{"compound": "zinc telluride ZnTe", "system": "tantalum substitutional on zinc", "method": "r2SCAN+rVV10", "distance between Ta and its nearest neighbor Zn in the -1 charge state [angstrom]": 2.61, "off-centre displacement of the Ta atom at charge -1 [angstrom]": 0.41}